Simulation summary

Within PBEsol, AlZnCu6 [#187] is found to have a density of states within about 0.2 eV of the Fermi level of 0.318 states/eV per atom, a shear modulus (Hill average) of 57.80 GPa, a Young's modulus (Hill average) of 154.1 GPa, an elastic constant C11 of 233.3 GPa, an elastic constant C12 of 135.4 GPa and an elastic constant C13 of 91.25 GPa.